First-principles data

With HISS, we obtain for cobalt replacing magnesium in EuMg2H6 (P4/mmm) (1 in 8) a calculated max. energy gap near EF of 1.562 eV, a calculated energy of the lowest unoccupied state relative to the highest occupied state of 1.562 eV, a net magnetic moment of the simulation cell (spin only) of 29 μ_B and a largest atomic spin magnetic moment of 6.839 μ_B. With r2SCAN+D4, we obtain for the In3GaPAs3(11-20) surface (P3m1) (10.5 Å film) a surface energy per unit area of 0.6 J/m^2. With DFT (LDA), we obtain for a neutral tellurium-site vacancy (site 5 of 10) in Ge4Bi3InTe10 (Pm) (36-atom cell) a D(E) averaged from about 0.4 eV below to about 0.4 eV above EF of 0.257 states/eV per atom. Calculations on the CrRu3(001) surface (Pmmn) (9.2 Å film) with r2SCAN+rVV10 yield an electron work function of 4.7 eV.